HSE06 gives the (010) surface plane of orthorhombic Hf1 Sc5 Zn6 [Cmmm] (14.0 Å thick film) a computed band gap of 0.0 eV.
HSE06 predicts that the (11-20) surface plane of trigonal Hf1 N4 Nb2 V1 [P3m1] (5.9 Å thick film) has a computed band gap of 0.0 eV.
SCAN0 gives orthorhombic As3 Ga5 In1 Sb3 [Pmm2] (remark: doubtful) a computed band gap of 0.4 eV.
PBEsol predicts that Y2Ni2Sn [Immm] has a computed band gap of 0.0 eV.